DFT results

Q: What does HSE06 give for interstitial Ni in α-Al2O3 (R-3c) (charge +1, spin 1/2, about Ci symmetry, nucleus: Al with 6 O at 1.84 to 1.97 Å, 3.67 Å from the atom with the most spin, mean of 2 alike)?
A: The aluminum-27 nuclear quadrupole coupling eQV_zz/h is 2.07 MHz, the η_Q is 0.82, the atomic spin population (Voronoi partitioning) is 0.001 electrons and the p-orbital spin population in the atom's PAW sphere is 0.001 electrons.

Q: What does PBEsol on HSE06 geometries give for the Li_Al–Si_Al pair in wurtzite aluminum nitride (charge 0, spin 1/2, about C1 symmetry, nucleus: Al with 4 N at 1.86 to 1.92 Å, 1.88 Å from the atom with the most spin)?
A: The aluminum-27 nuclear quadrupole coupling eQV_zz/h is -4.63 MHz and the atomic spin population (Voronoi partitioning) is 0.001 electrons.